Simulation summary

compound, case, functional, remark, result
α-cristobalite SiO2 (101) with silanol number αOH = 4.9 nm⁻² (single silanols), "C atom (bonded to 3 H and Al; C-Al 1.99 Å; one of 2 alike) of intact adsorbed AlMe3, θ = 0.61 nm⁻²", r²SCAN ΔSCF on r²SCAN+rVV10 geometries, not checked against measurements, C 1s core-level shift (CLS) referenced to C coordinated by 3 H and Al in the free AlMe3 molecule -0.91 eV; ΔBE_initial(C 1s) vs. C bonded to 3 H and Al in AlMe3(g) -0.13 eV; final-state (screening) part of the C 1s shift (relative to C bonded to 3 H and Al in gaseous AlMe3) -0.78 eV
a-Al2O3 (7.2 OH/nm²), "C atom (in C3H7Cl2Si; bonded to 2 H, C and Si) of reacted Si(nPr)Cl3 (split into C3H7Cl2Si (on O) and Cl (with no bond to the surface)), θ = 0.90 nm⁻²", HSE06 ΔSCF on r²SCAN+rVV10 geometries, "not checked against measurements; one small patch, and a learned potential made the glass; the surface is metastable, as it has a lower form; other products may be lower", "core-level C 1s binding-energy shift (relative to C bonded to 2 H, C and Si in gaseous Si(nPr)Cl3) -0.97 eV"
"OH-terminated m-HfO2(-111) (terminal OH: 2.3 nm⁻², bridging OH: 2.3 nm⁻²)", "C atom (bonded to 2 H and 2 C; one of 2 alike) of intact adsorbed tricarbonyl(1,3-cyclohexadiene)ruthenium, θ = 0.76 nm⁻²", PBEsol ΔSCF on r²SCAN+rVV10 geometries, not checked against measurements, core-level C 1s binding-energy shift (relative to C bonded to 2 H and 2 C in gaseous Ru(chd)(CO)3) -0.18 eV
bare TiN(100), "C atom (bonded to 2 O and C) of intact adsorbed EtCOOH, coverage 0.86 per nm²", r²SCAN ΔSCF on r²SCAN+rVV10 geometries, "not checked against measurements; at best metastable, as a reacted form is lower", "binding-energy shift of the C 1s photoelectron peak, vacuum-referenced by adding the adsorbate-free surface's work function, relative to C attached to 2 O and one C in gas-phase propanoic acid -4.57 eV; initial-state part of the C 1s shift (relative to C bonded to 2 O and C in gaseous EtCOOH, after adding the adsorbate-free surface's work function) 0.38 eV; final-state (screening) part of the C 1s shift (relative to C bonded to 2 O and C in gaseous EtCOOH, after adding the adsorbate-free surface's work function) -4.95 eV"